First-principles data

Within r2SCAN+rVV10, Au2Se (Pn-3m) is found to have a volume of 28 Å³ per atom.